First-principles data

Q: What does HSE06 give for a F-for-O substitution in α-quartz germania (No. 152) (total magnetic moment 0 μB for q = +1 and 1 μB for q = 0) (remark: one charge is never the lowest (negative U))?
A: The mass-weighted displacement ΔQ between the charge states (+1/0) is 6.32 amu^½ Å and the largest displacement of an atom between the charge states (+1/0) is 0.74 Å.

Task: estimate the r2SCAN+rVV10 result for the reaction S-S + CH3OH → S-OCH3 + H-S of one molecule with one S-S bond in amorphous GeS2 (at one 2.05 Å bond picked as typical, with the attacked S bonded to 1 S and 1 Ge, and the leaving S to 1 S and 1 Ge at an angle of 101° to the bond, at the transition state) (remark: a learned potential made the glass; the highest of 2 saddles).
Answer: Bader charge of the attacked S 0.02 e, Bader charge of the leaving S -0.13 e, Bader charge of the molecule's O -1.06 e and Bader charge of the transferred H 0.21 e

Q: What does r2SCAN give for an O atom (bonded to 3 Ga; 2.68 Å from the defect) at interstitial H (charge +1; as a hydroxyl; nearest metals Ga at 2.3 Å, Zn at 2.3 Å, Ga at 2.6 Å, Ga at 2.7 Å and Ga at 2.8 Å) in non-crystalline Ga-Zn oxide of metal composition Ga:Zn = 5:1 (remark: such values missed their lab check; a learned potential made the glass; includes a lasting rearrangement of the glass)?
A: The quadrupole coupling C_Q of ¹⁷O is 5.74 MHz and the field-gradient asymmetry η is 0.30.

Q: What does harmonic transition-state theory on optB88-vdW//rev-vdW-DF2 give for the reaction (CH3)3CNH2* → CH3C(CH2)(CH3)NH2* + H* on Mo(110) precovered with 1.1 PhMe per nm² (1.75 nm² cell) (remark: the same calculation in rev-vdW-DF2 missed its lab check on clean surfaces' barriers; may be too fast, as any rise to the separated fragments isn't counted)?
A: The log10 of the forward rate constant in s⁻¹ (200 °C) is 5.8, the log10 of the forward rate constant in s⁻¹ (300 °C) is 7.0 and the log10 of the forward rate constant in s⁻¹ (400 °C) is 7.8.